First-principles data

When gaseous PhCOOH (name: benzoic acid) is calculated with binary-encounter-Bethe (BEB) theory on Hartree-Fock orbitals with an ωB97M-V threshold (remark: not checked against measurements), the k_iz (Maxwellian, T_e = 2 eV) is 3.7e-16 m³/s, the k_iz (Maxwellian, T_e = 3 eV) is 2.9e-15 m³/s, the k_iz (Maxwellian, T_e = 5 eV) is 1.8e-14 m³/s and the k_iz (Maxwellian, T_e = 10 eV) is 1e-13 m³/s.

When the gas-phase bond fission of IrCl3 yielding IrCl2 + Cl is calculated with B2GP-PLYP-D3(BJ)//ωB97X-D3(BJ) (remark: not checked against measurements), the bond dissociation energy at 0 K is 2.49 eV.